{"compound": "NiAuSn2", "space_group": "P-3m1", "method": "r²SCAN", "modulus of rigidity [GPa]": 40, "Young's modulus [GPa]": 108}
{"compound": "intermetallic Nd3CoNi2Ga3", "space_group": "P-62m", "method": "GGA-PBE", "modulus of rigidity [GPa]": 19.9, "Young's modulus [GPa]": 55}
{"compound": "WO3", "space_group": "P21/c", "method": "r2SCAN+rVV10", "modulus of rigidity [GPa]": 56, "Young's modulus [GPa]": 124}
{"compound": "barium gold telluride BaAu2Te2", "space_group": "Pnma", "method": "r2SCAN+rVV10", "modulus of rigidity [GPa]": 18, "Young's modulus [GPa]": 47}
{"compound": "Gd2Pd2In", "space_group": "P4/mbm", "method": "r²SCAN", "modulus of rigidity [GPa]": 36, "Young's modulus [GPa]": 94}
{"compound": "SrNiCuGe2", "space_group": "I-4m2", "method": "r²SCAN", "modulus of rigidity [GPa]": 40, "Young's modulus [GPa]": 103}
{"compound": "zirconium ruthenium silicide Zr3Ru4Si4", "space_group": "Immm", "method": "GGA-PBE", "modulus of rigidity [GPa]": 86, "Young's modulus [GPa]": 224}
{"compound": "intermetallic VAl", "space_group": "Cmmm", "method": "r²SCAN", "modulus of rigidity [GPa]": 82, "Young's modulus [GPa]": 199}
{"compound": "Hg2GeF6", "space_group": "P-1", "method": "r2SCAN+rVV10", "modulus of rigidity [GPa]": 11.3, "Young's modulus [GPa]": 30.3}
{"compound": "strontium lanthanum selenide SrLa2Se4", "space_group": "I-42d", "method": "r²SCAN", "modulus of rigidity [GPa]": 31, "Young's modulus [GPa]": 80}
{"compound": "intermetallic CrAu2", "space_group": "C2/m", "method": "r²SCAN", "modulus of rigidity [GPa]": 39, "Young's modulus [GPa]": 106}
{"compound": "double perovskite Ba2CoWO6", "method": "r2SCAN+U", "modulus of rigidity [GPa]": 68, "Young's modulus [GPa]": 175}
{"compound": "intermetallic GdAu2", "space_group": "I4/mmm", "method": "r²SCAN", "modulus of rigidity [GPa]": 33, "Young's modulus [GPa]": 90}
{"compound": "h-magnesium oxide", "space_group": "P63/mmc", "method": "r2SCAN+rVV10", "modulus of rigidity [GPa]": 67, "Young's modulus [GPa]": 174, "measured": "MgO (Fm-3m): shear modulus = 128 GPa (recommended reference value G0, fully dense), Young's modulus = 332 GPa (298 K, Irtran 5)"}
{"compound": "hexagonal PtPb", "method": "r²SCAN", "modulus of rigidity [GPa]": 34, "Young's modulus [GPa]": 92}
{"compound": "NbS", "space_group": "P-6m2", "method": "r²SCAN", "modulus of rigidity [GPa]": 106, "Young's modulus [GPa]": 267}